Al2Na2Si2Te2Se5S [P1, no. 1] by r2SCAN+rVV10 => net magnetic moment μ 0.0 μB/atom
Ga4In2Ni6Zr [P6/mmm, no. 191] by r2SCAN+rVV10 => net magnetic moment μ 0.0 μB/atom
SrCo7F16 [Fm-3m] by HSE06 hybrid DFT (remark: the magnetic order is undecided) => net magnetic moment μ 0.1 μB/atom
SmInS2 [R-3m] by HSE06 hybrid DFT (remark: 4f moments left out) => net magnetic moment μ 0.0 μB/atom
Y4In2Se7 [P21/m] by r2SCAN meta-GGA => net magnetic moment μ 0.0 μB/atom
3R beta-indium sesquiselenide by r2SCAN+rVV10 => net magnetic moment μ 0.0 μB/atom
Ni2In-type calcium difluoride by r2SCAN meta-GGA => net magnetic moment μ 0.0 μB/atom
wolframite-type manganese(II) molybdate [P2/c, no. 13] by r2SCAN+U => net magnetic moment μ 0.0 μB/atom